Calculated properties

Cl2 adsorbed on bare anatase TiO2(101), coverage 0.86 per nm², intact by HSE06-D3//r2SCAN+rVV10 (remark: not checked against measurements) → electronic adsorption energy ΔE_ads, exothermic negative -0.46 eV
O vacancy near the SiO2/Si(001) interface (model 2), d = 2.5 Å from interface 1 into a-SiO2, local coordination 2 × Si by HISS (remark: one site in one model; shallow levels aren't counted) → charge state of lowest formation energy over the whole Si band gap 0.00 e
a 4-atom Ti cluster on Ru(0001), unreacted with the surface by RPBE (remark: the same calculation in r2SCAN+rVV10 missed its lab check) → energy of the heaped or upright form less the flat-lying form 3.24 eV
diffusion of the Ni vacancy along the Σ7 (321)[-111] symmetric tilt grain boundary in CsCl-type NiAl by DFT-PBEsol (remark: not checked against measurements) → defect formation energy at the boundary minus that of the same defect in bulk NiAl -0.05 eV
amorphous InGaZnO4 (cooled at 270 K/ps), 10 O atoms (those within 4 Å of the defect) at interstitial H (charge -1; as H on metal; nearest metals Ga at 1.6 Å, Ga at 2.2 Å, In at 2.2 Å, Ga at 2.8 Å and Zn at 3.0 Å) by DFT-r2SCAN (remark: not checked against measurements; a learned potential made the glass; usually not the lowest form at this charge; without the cell's charged background, about 0.2 eV higher per unit of positive charge) → mean O 1s binding energy shift in the initial-state approximation, relative to the same atoms without the defect -0.14 eV
scandium trialuminide (space group Pm-3m, cubic), manganese-on-scandium substitution (MnSc), Δμi ≤ 0 and vacancy E_f ≥ 0 as the only bounds on the rich limits, no limits from other compounds by RPBE on r2SCAN geometries (remark: not checked against measurements) → solution energy of Mn under Al-rich conditions, relative to bulk Mn -0.03 eV, solution energy of Mn under Sc-rich conditions, relative to bulk Mn 1.71 eV
gas-phase ion-pair formation e⁻ + RuMe(CO)2 → RuMe(CO)⁻ + CO⁺ + e⁻ by r2SCAN-D4//ωB97X-D3(BJ) (remark: not checked against measurements; a ground state's spin is unsure) → Eth (thermochemical, 0 K) 14.62 eV
gas-phase reaction Mg(tBu)Cl → MgCl + tBu by r2SCAN-D4//PBE0-D3(BJ) (remark: not checked against measurements) → bond strength as the dissociation enthalpy at T = 298 K 166.0 kJ/mol
a-SiO2/a-InGaZnO4 stack, In atom (bonded to 5 O at 2.02 to 2.25 Å; 2.6 Å from the defect's centre; 1.0 Å into the amorphous InGaZnO4 from the interface) at an O vacancy with added H (charge +2; spin moment 1 μB; 1.4 Å into the amorphous InGaZnO4 from the interface) in a stack by HSE06 ΔSCF (remark: atoms' shifts narrowly missed their lab check; one small model of the interface; the mean of any spin-split line; includes a wider rearrangement of the stack; atoms move off their sites; the passivant doesn't stay bonded at the defect) → ΔEB(In 3d) relative to the same atom in the defect-free system 0.27 eV
amorphous In-Ga oxide (In:Ga = 1:2), In atom (with a share of the trapped electrons; neighbours O at 2.11, 2.14 and 2.20 Å; nearest metal Ga at 2.69 Å; 3.51 Å from the defect) at interstitial H (charge -1; as a hydroxyl; nearest metals Ga at 2.5 Å, In at 2.6 Å, Ga at 2.6 Å, In at 2.8 Å and Ga at 2.9 Å) by HSE06 ΔSCF on r2SCAN geometries (remark: not checked against measurements; a learned potential made the glass; metals trap two of the electrons, and in HSE06 such forms are almost never as stable as charge +1; includes a lasting rearrangement of the glass; without the cell's charged background, about 0.2 eV higher per unit of positive charge) → In 3d binding energy relative to the average for indium in the defect-free film -0.07 eV
hydroxylated α-Al2O3(0001) surface with 15.3 bridging OH groups per nm², band of the symmetric Si-C stretch of CH3 bonded to Si (mixed with the skeletal bend at Al bonded to six O; one mode per cell) at the reacting site after the step O-H* + SiMe3Cl → O-SiMe3* + HCl, 1.4 nm² supercell by rev-vdW-DF2 (remark: such values missed their lab check in r2SCAN+rVV10; the product may have lower forms; less sure, as it couples to atoms that were held) → harmonic wavenumber 625 1/cm
boron nitride (space group F-43m, cubic), 1/6[11-2](111) slip, glide set, p = 10×10²⁰ cm⁻³ by DFT-r2SCAN (remark: not checked against measurements) → γus (normal relaxation only) 3094 mJ/m², fractional slip displacement at the energy maximum, relaxed only along the plane normal 0.5, peak restoring shear stress from the GSFE curve, normal-only relaxation 65.56 GPa, generalized stacking fault energy (GSFE) at the end of the slip path, relaxed only normal to the fault plane 203 mJ/m²
amorphous In-Ga-Zn-O (In:Ga:Zn = 5:1:3), Zn atom (bonded to 5 O; 3.70 Å from the defect) at interstitial H (charge -1; as H on metal; nearest metals In at 1.8 Å, Zn at 1.9 Å, In at 2.7 Å, Zn at 2.8 Å and Zn at 3.6 Å) by DFT-r2SCAN (remark: not checked against measurements; a learned potential made the glass; usually not the lowest form at this charge; without the cell's charged background, about 0.2 eV higher per unit of positive charge; with the core hole its sign may differ) → initial-state ΔBE(Zn 1s) vs. the Zn mean in the defect-free film -0.31 eV, initial-state contribution to the Zn 1s binding energy shift, referenced to the same atom with no defect present -0.20 eV
aqueous cleavage of the Ge-O bond of GeH(GeH3)2-OH (a cluster model of germanium) by HF with H3O⁺, 1 M pre-complexed etchant, +3 explicit H2O, associative route by ωB97M-V/C-PCM//B3LYP-D4 (remark: this method missed its lab check; the change with temperature is unreliable; rough, as its top isn't a saddle) → log10 of the per-bond transition state theory rate in s⁻¹ at 80 °C with 1 M preformed etchant complex 7.4
thermal atomic layer deposition of iridium on the Ir(111) surface from Ir(EtCp)(chd) followed by H2O, doses: 10 Pa for 2 s then 100 Pa for 10 s, with 5 s purges, chd: 1,3-cyclohexadiene by a mean-field microkinetic model on rev-vdW-DF2 (worse than guessing on published processes) (remark: this model missed its lab check; the model has no sink for the precursor's carbon, so any that stays limits growth; self-limited growth) → net growth per cycle (GPC) of Ir at 400 °C 1.6 atoms/nm²
amorphous In-Ga-Zn-O (In:Ga:Zn = 1:1:4), O atom (bonded to 1 In, 1 Ga and 1 Zn; 3.32 Å from the defect) at interstitial H (charge -1; as H on metal; nearest metals Ga at 1.6 Å, Zn at 2.6 Å, Zn at 2.9 Å, Zn at 3.0 Å and Zn at 3.0 Å) by LAK on r2SCAN geometries (remark: such values missed their lab check; a learned potential made the glass; usually not the lowest form at this charge) → oxygen-17 quadrupolar coupling C_Q 4.90 MHz